DFT results

PBEsol+DMFT predicts that V2CdCl6 (C2/m, No. 12) (remark: not the ground state) has a max. long-lived d moment (PM state) of 2.972 Bohr magnetons and a largest unscreened (instantaneous) d-shell local moment of 3.048 Bohr magnetons.

PBEsol+DMFT gives a neutral Sc monovacancy (20-fold site) in Sc3Fe7Ga2 (C2/m, No. 12) (36 atoms/cell) a max. long-lived d moment (PM state) of 1.357 Bohr magnetons and a largest unscreened (instantaneous) d-shell local moment of 2.171 Bohr magnetons.

PBEsol+DMFT gives the (100) surface of CrMnAl (I4mm, No. 107) (d_slab = 4.2 Å) (remark: doubtful: the cell's symmetry or starting geometry may have kept it from a lower structure) a max. long-lived d moment (PM state) of 2.827 Bohr magnetons and a largest unscreened (instantaneous) d-shell local moment of 3.188 Bohr magnetons.

PBEsol+DMFT predicts that Cs2RbFeF6 (Fm-3m, No. 225) has a max. long-lived d moment (PM state) of 4.806 Bohr magnetons and a largest unscreened (instantaneous) d-shell local moment of 4.824 Bohr magnetons.

PBEsol+DMFT predicts that substitutional Bi on the Te site in VPt2Se4Te2 (C2/m, No. 12) (1 in every 6 substituted) has a max. long-lived d moment (PM state) of 2.148 Bohr magnetons and a largest unscreened (instantaneous) d-shell local moment of 2.568 Bohr magnetons.

PBEsol+DMFT predicts that FeB2 (P6_3/mmc, No. 194) has a max. long-lived d moment (PM state) of 0.222 Bohr magnetons, a largest unscreened (instantaneous) d-shell local moment of 1.698 Bohr magnetons and a quasiparticle mass enhancement of 1.339.

PBEsol+DMFT predicts that a neutral S monovacancy (site 1 of 8) in SnNb2MoS8 (P3m1, No. 156) (36 atoms/cell) has a max. long-lived d moment (PM state) of 0.294 Bohr magnetons and a largest unscreened (instantaneous) d-shell local moment of 1.758 Bohr magnetons.

PBEsol+DMFT gives substitutional S on the P site in SrFe2P4 (I4/mmm, No. 139) (1 in every 16 substituted) a max. long-lived d moment (PM state) of 0.261 Bohr magnetons and a largest unscreened (instantaneous) d-shell local moment of 1.687 Bohr magnetons.

PBEsol+DMFT predicts that a neutral Fe-on-Cr antisite defect in Mn2Cr3FeO8 (R-3m, No. 166) (28 atoms/cell) has a max. long-lived d moment (PM state) of 4.792 Bohr magnetons and a largest unscreened (instantaneous) d-shell local moment of 4.813 Bohr magnetons.

PBEsol+DMFT predicts that substitutional Fe on the Cu site in ordered ZrCuSiAs0.5P0.5 (P4mm, No. 99) (1 in every 8 substituted) has a max. long-lived d moment (PM state) of 1.657 Bohr magnetons and a largest unscreened (instantaneous) d-shell local moment of 2.123 Bohr magnetons.

PBEsol+DMFT gives MgHf2Ni2 (P4/mbm) a max. long-lived d moment (PM state) of 0.033 Bohr magnetons, a largest unscreened (instantaneous) d-shell local moment of 1.030 Bohr magnetons and a quasiparticle mass enhancement of 1.062.

PBEsol+DMFT gives Fe2Pt2Ni7 (C2/m, No. 12) a max. long-lived d moment (PM state) of 2.455 Bohr magnetons and a largest unscreened (instantaneous) d-shell local moment of 2.717 Bohr magnetons.

PBEsol+DMFT gives FeCoNiAu3 (Pm, No. 6) a max. long-lived d moment (PM state) of 2.676 Bohr magnetons and a largest unscreened (instantaneous) d-shell local moment of 2.821 Bohr magnetons.

PBEsol+DMFT gives AgRh3NiPt4 (Fmm2, No. 42) a max. long-lived d moment (PM state) of 0.418 Bohr magnetons, a largest unscreened (instantaneous) d-shell local moment of 1.303 Bohr magnetons and a quasiparticle mass enhancement of 1.341.

PBEsol+DMFT predicts that Mn2Ga3 (P4/m, No. 83) has a max. long-lived d moment (PM state) of 2.763 Bohr magnetons and a largest unscreened (instantaneous) d-shell local moment of 3.115 Bohr magnetons.

PBEsol+DMFT gives substitutional Ta on the vanadium site (15-fold site) in V3C (Cmcm, No. 63) (1 in every 18 substituted) a max. long-lived d moment (PM state) of 0.135 Bohr magnetons and a largest unscreened (instantaneous) d-shell local moment of 1.817 Bohr magnetons.

PBEsol+DMFT gives substitutional Ir on the Co site in L21 VCo2Ga (25% Ir doping) a max. long-lived d moment (PM state) of 0.965 Bohr magnetons and a largest unscreened (instantaneous) d-shell local moment of 1.836 Bohr magnetons.

PBEsol+DMFT predicts that RuIr3Co3 (P63/m) has a max. long-lived d moment (PM state) of 0.452 Bohr magnetons and a largest unscreened (instantaneous) d-shell local moment of 1.569 Bohr magnetons.

PBEsol+DMFT gives substitutional Te on the Br site (next to 2 Ge and 1 Mn) in Mn2GeBr6 (C2/m, No. 12) (1 in every 24 substituted) a max. long-lived d moment (PM state) of 4.869 Bohr magnetons and a largest unscreened (instantaneous) d-shell local moment of 4.882 Bohr magnetons.

PBEsol+DMFT predicts that the (110) surface of RhZn (Pm-3m, No. 221) (d_slab = 14.7 Å) has a max. long-lived d moment (PM state) of 0.156 Bohr magnetons, a largest unscreened (instantaneous) d-shell local moment of 1.092 Bohr magnetons and a quasiparticle mass enhancement of 1.228.

PBEsol+DMFT predicts that the (110) surface of CrFe2Al (P4/mmm, No. 123) (d_slab = 3.9 Å) has a max. long-lived d moment (PM state) of 0.884 Bohr magnetons, a largest unscreened (instantaneous) d-shell local moment of 2.175 Bohr magnetons and a quasiparticle mass enhancement of 2.136.

PBEsol+DMFT gives TiV5Sn2O2 (Amm2, No. 38) a max. long-lived d moment (PM state) of 0.384 Bohr magnetons, a largest unscreened (instantaneous) d-shell local moment of 1.919 Bohr magnetons and a quasiparticle mass enhancement of 1.413.

PBEsol+DMFT predicts that the (010) surface of Y2Cr2C3 (C2/m, No. 12) (d_slab = 5.0 Å) has a max. long-lived d moment (PM state) of 0.437 Bohr magnetons, a largest unscreened (instantaneous) d-shell local moment of 1.871 Bohr magnetons and a quasiparticle mass enhancement of 1.244.

PBEsol+DMFT gives Pt substituting for Ta in C15 TaCo2 (Fd-3m) (1 in 8) a max. long-lived d moment (PM state) of 0.330 Bohr magnetons and a largest unscreened (instantaneous) d-shell local moment of 1.509 Bohr magnetons.

PBEsol+DMFT gives a (100) thin film of Pt4Ni5 (thickness ≈ 8 Å, indexed as {110} in the underlying cubic cell, Co substituted for the outermost Ni) a max. long-lived d moment (PM state) of 1.714 Bohr magnetons, a largest unscreened (instantaneous) d-shell local moment of 1.942 Bohr magnetons and a quasiparticle mass enhancement of 4.063.

PBEsol+DMFT gives the (100) surface of KRh2P2 (I4/mmm, No. 139) (d_slab = 3.9 Å) a max. long-lived d moment (PM state) of 0.067 Bohr magnetons, a largest unscreened (instantaneous) d-shell local moment of 1.179 Bohr magnetons and a quasiparticle mass enhancement of 1.063.

PBEsol+DMFT gives a neutral Au vacancy in FeRh4AuGa2 (P4/mmm) (32-atom cell) a max. long-lived d moment (PM state) of 2.869 Bohr magnetons and a largest unscreened (instantaneous) d-shell local moment of 3.032 Bohr magnetons.

PBEsol+DMFT predicts that the (11-20) surface of CoCu2Al3 (P3m1, No. 156) (d_slab = 4.1 Å) has a max. long-lived d moment (PM state) of 0.991 Bohr magnetons, a largest unscreened (instantaneous) d-shell local moment of 1.586 Bohr magnetons and a quasiparticle mass enhancement of 2.151.

PBEsol+DMFT predicts that LiFePb2O6 (C2/c, No. 15) (remark: not the ground state) has a max. long-lived d moment (PM state) of 4.704 Bohr magnetons and a largest unscreened (instantaneous) d-shell local moment of 4.732 Bohr magnetons.

PBEsol+DMFT predicts that a neutral Zr monovacancy (site 2 of 2) in Zr2Ti2CrN5 (I4mm, No. 107) (50 atoms/cell) (remark: not the ground state) has a max. long-lived d moment (PM state) of 3.157 Bohr magnetons and a largest unscreened (instantaneous) d-shell local moment of 3.390 Bohr magnetons.

PBEsol+DMFT gives substitutional As on the Fe site in cubic BaFeO3 (Pm-3m, No. 221) (1 in every 7 substituted) a max. long-lived d moment (PM state) of 3.983 Bohr magnetons and a largest unscreened (instantaneous) d-shell local moment of 4.108 Bohr magnetons.

PBEsol+DMFT gives substitutional Ge on the Sb site in SrMn2Sb2 (P-3m1, No. 164) (1 in every 12 substituted) a max. long-lived d moment (PM state) of 4.729 Bohr magnetons and a largest unscreened (instantaneous) d-shell local moment of 4.759 Bohr magnetons.